Computed values

Hf3Ti3Mo2Ga4 (C2/m) by optB88-vdW (remark: doubtful: it includes the strain energy of another functional's geometry) → energy of mixing from Ti3MoGa2 and Hf3MoGa2 in the Cmmm structure 28.36 meV/atom